r2SCAN+rVV10 run on Cs4HgCdSn2 in P-1, (111) surface finished: surface formation energy = 0.31 J m-2
r²SCAN run on LaPd4Ag in Cmmm, (131) surface finished: surface formation energy = 1.26 J m-2
r2SCAN+U run on AlWO4 in Pmn21, (010) face finished: surface formation energy = 1.01 J m-2
r²SCAN run on WO3 in R3c, (02-21) face (remark: perhaps lowered by a distortion) finished: surface formation energy = 0.67 J m-2
r²SCAN run on Y3GaN in Pm-3m, (110) face finished: surface formation energy = 1.34 J m-2
r2SCAN+rVV10 run on ThSnS in P4/nmm, (001) surface finished: surface formation energy = 0.89 J m-2
r2SCAN+rVV10 run on cinnabar-type HgSe in P3121, (10-12) surface finished: surface formation energy = 0.36 J m-2
r2SCAN+rVV10 run on Cs5RbIn2Bi2As2 in C2/m, (111) face (remark: perhaps lowered by a distortion) finished: surface formation energy = 0.27 J m-2
r²SCAN run on Li2InAl in Pmma, (011) face finished: surface formation energy = 0.61 J m-2
r2SCAN+rVV10 run on CsIO3 in R3m, (11-23) face finished: surface formation energy = 0.48 J m-2
PBEsol run on DyNbB4 in P6/mmm, (11-24) face finished: surface formation energy = 2.90 J m-2
r²SCAN run on Hf2CPo in P63/mmc, (0001) face finished: surface formation energy = 0.53 J m-2